Computed values

| Crystal | Space group | System | Theory | Result |
|---|---|---|---|---|
| TaNb2Ru5 (100) | No. 55 | 10.8 Å slab | HSE06 hybrid DFT | calculated band gap Eg 0.00 eV |
| ZrPtSe2Te2 | P3m1 | - | r2SCAN+rVV10 | lattice parameter along the a axis 3.899 Å; lattice parameter c 23.55 Å |